DFT results

low-density a-InGaZnO4 model with ρ = 5.53 g·cm⁻³, O atom (bonded to 1 In and 3 Zn; 2.42 Å from the defect) at interstitial H (charge -1; as H on metal; nearest metals In at 1.9 Å, In at 2.0 Å, Zn at 2.2 Å, Ga at 3.2 Å and Zn at 3.3 Å) by r²SCAN (remark: such values missed their lab check; a learned potential made the glass; usually not the lowest form at this charge) -> quadrupole coupling C_Q of ¹⁷O 3.30 MHz, field-gradient asymmetry η 0.43